DFT results

With r²SCAN, we obtain for the (101) face of GdTi4Fe5 (space group No. 83) a workfunction of 3.37 eV.

Calculations on the (110) face of Pt3Si (space group No. 140) with r²SCAN yield a workfunction of 5.18 eV.

With r²SCAN, we obtain for the (10-11) face of Ca2MnAl3 (space group No. 166) a workfunction of 2.92 eV.

With GGA-PBEsol, we obtain for the (105) face of Ni2Pd3 (space group No. 129) a workfunction of 5.21 eV.

With r²SCAN, we obtain for the (041) face of Fe2AlB2 MAB phase a workfunction of 4.65 eV.

Calculations on the (130) face of MnFe2 (space group No. 63) with r²SCAN yield a workfunction of 4.17 eV.

Calculations on the (112) face of WRuSi (space group No. 62) with r²SCAN yield a workfunction of 4.72 eV.

With r²SCAN, we obtain for the (110) surface of ZrRh2Pt (space group P4/mmm) a workfunction of 4.26 eV.

With r²SCAN+rVV10, we obtain for the (11-1) surface of RhBi2 (space group P21/c) a workfunction of 4.07 eV.

Calculations on the (10-10) face of Co2Pd (space group No. 164) with r²SCAN yield a workfunction of 4.58 eV.

With r²SCAN+rVV10, we obtain for the (1-11) face of AgSbSe (space group No. 2) a workfunction of 4.82 eV.

Calculations on the (110) surface of Co2HfGe (space group Fm-3m) with r²SCAN yield a workfunction of 4.14 eV.

Calculations on the (001) face of Ni3Ga2As (space group No. 62) (spin-restricted) with GGA-PBEsol yield a workfunction of 4.67 eV.

With r²SCAN, we obtain for the (110) face of NaCo9Si4 (space group No. 140) a workfunction of 4.05 eV.

With r²SCAN, we obtain for the (10-3) face of V8WGe (space group No. 10) a workfunction of 4.68 eV.

Calculations on the (210) surface of TiMnSi (space group Pnma) with r²SCAN yield a workfunction of 4.60 eV.